Computed values

| compound | space group | theory | mean coefficient of linear thermal expansion at 100 K [ppm/°C] | mean coefficient of linear thermal expansion at 200 K [ppm/°C] | mean coefficient of linear thermal expansion at 300 K [ppm/°C] | mean coefficient of linear thermal expansion at 400 K [ppm/°C] | mean coefficient of linear thermal expansion at 500 K [ppm/°C] | mean coefficient of linear thermal expansion at 700 K [ppm/°C] |
|---|---|---|---|---|---|---|---|---|
| Al₁₆Ru₇Sc₆ | Fm-3m | r²SCAN | 4.7 | 7.9 | 9.0 | 9.5 | 9.7 | 10.0 |